Simulation summary

* KBaB5O9 (P21/c): HSE06+D3 calculated least direct gap 6.94 eV